First-principles data

tetragonal Sc6Fe16Ga7Sb (scandium iron gallium antimonide) in I4/mmm, #139 by r²SCAN → volume 15 Å³/atom
orthorhombic intermetallic Mn3Bi in Cmcm, #63 by r²SCAN → volume 19 Å³/atom
ZrIr2CdBi2 in I-42d by r2SCAN+rVV10 → volume 22 Å³/atom
Cs3InSbAs in Ima2 by r2SCAN+rVV10 → volume 43 Å³/atom